Computed values

VHfCN in P-6m2, in the HfNbCN lattice by PBEsol (remark: doubtful) → phonon resistivity ρ_ph perpendicular to c at T = 300 K 51.96 μΩ cm, e-ph resistivity at 300 K (I ∥ c) 65.87 μΩ cm, total EPC strength λ 0.214, electron mean free path at 300 K 8.159 nm
InMg5 in R32 by r2SCAN → phonon resistivity ρ_ph perpendicular to c at T = 300 K 9.471 μΩ cm, e-ph resistivity at 300 K (I ∥ c) 7.197 μΩ cm, total EPC strength λ 0.334, electron mean free path at 300 K 14.64 nm
Ga2ZnHf in P4/mmm, in the TiZnGa2 lattice by PBEsol → phonon resistivity ρ_ph perpendicular to c at T = 300 K 5.814 μΩ cm, e-ph resistivity at 300 K (I ∥ c) 5.100 μΩ cm, total EPC strength λ 0.191, electron mean free path at 300 K 23.86 nm
YZr3Al8 in R3m by PBEsol (remark: doubtful) → phonon resistivity ρ_ph perpendicular to c at T = 300 K 36.60 μΩ cm, e-ph resistivity at 300 K (I ∥ c) 33.31 μΩ cm, total EPC strength λ 0.138, electron mean free path at 300 K 9.246 nm
Ru2Cu in R32 by PBEsol → phonon resistivity ρ_ph perpendicular to c at T = 300 K 80.27 μΩ cm, e-ph resistivity at 300 K (I ∥ c) 97.99 μΩ cm, total EPC strength λ 0.769, electron mean free path at 300 K 1.693 nm
ZrNi2Sb in P63/mmc by PBEsol → phonon resistivity ρ_ph perpendicular to c at T = 300 K 41.25 μΩ cm, e-ph resistivity at 300 K (I ∥ c) 139.6 μΩ cm, total EPC strength λ 0.441, electron mean free path at 300 K 4.117 nm
IrGaO4 in I41md by r2SCAN (remark: doubtful) → phonon resistivity ρ_ph perpendicular to c at T = 300 K 32.47 μΩ cm, e-ph resistivity at 300 K (I ∥ c) 75.71 μΩ cm, total EPC strength λ 0.129, electron mean free path at 300 K 9.854 nm
WN in Pm-3m, -1% (001) biaxial strain by r2SCAN → phonon resistivity ρ_ph perpendicular to c at T = 300 K 17.76 μΩ cm, e-ph resistivity at 300 K (I ∥ c) 18.20 μΩ cm, total EPC strength λ 0.538, electron mean free path at 300 K 6.912 nm